Calculated properties

According to HSEsol, the (100) surface of Cs2PbCl2At2 (space group I4/mmm) (8.5 Å film) has a conduction band minimum below the vacuum level of 2.58 eV.
At the DFT (PBEsol) level, the (010) surface of intermetallic AuAg3 (space group C2/m) (thickness t = 4.3 Å) shows a N(E) within ~0.2 eV of EF of 0.281 states/eV per atom.
At the r2SCAN+D3(BJ) level, the (001) surface of RbBS3 (space group P21/c) (8.4 Å film) shows a γ_surf of 0.40 J/m^2.
According to hybrid DFT (HSE06), Ga1 N2 S1 Zr4 (space group P-6m2) has a N(E) within ~0.4 eV of EF of 0.338 states/eV per atom.
According to hybrid DFT (HSE06), neutral interstitial lithium (Li_i) in ordered In0.875Al0.125P (space group Fmm2) (32-atom host supercell, chemical potentials taken from the elemental phases) (remark: doubtful: it includes the strain energy of another functional's geometry) has a ΔEf of 0.55 eV.
According to hybrid DFT (HSE06), Ge1 Hf1 O6 Zn2 (space group R3) (remark: doubtful) has a mh* (harmonic average over directions) of 1.287 m₀.
At the r2SCAN+rVV10 level, neutral interstitial copper (Cu_i) in tantalum tin sulfide TaSn3S8 (space group P2/m) (24-atom host supercell, chemical potentials taken from the elemental phases) (remark: doubtful: it includes the strain energy of another functional's geometry) shows a ΔEf of -0.19 eV.
According to MACE-MPA-0 (machine-learned potential), intermetallic PtCo3 (space group Fmmm) has a C44 of 134.9 GPa, a Poisson's ratio νH in the Hill approximation of 0.284, a vL (polycrystal) of 5.479 km/s, a polycrystalline shear wave velocity of 3.007 km/s and an elastic-constant Debye temperature TD of 432.6 K.
According to DFT (r2SCAN), intermetallic Ag8Cu (space group R-3) has a N(E) within ~0.2 eV of EF of 0.271 states/eV per atom.
At the rVV10 level, a neutral selenium self-interstitial (Se_i) in hafnium tin selenide Hf2SnSe6 (space group C2/m) (27-atom host supercell, chemical potentials taken from the elemental phases) shows a ΔEf of 1.10 eV.
According to TM, a neutral vacancy on the indium sublattice (V_In) (3-fold site) in intermetallic IrIn3 (space group Cmcm) (periodic cell with 24 atoms) has a N(E) within ~0.4 eV of EF of 0.430 states/eV per atom.
At the SCAN+rVV10 level, the (100) surface of yttrium indium gallium nitride YInGaN3 (space group P2_1) (thickness t = 10.6 Å) shows an ionization potential (IP) of 5.93 eV.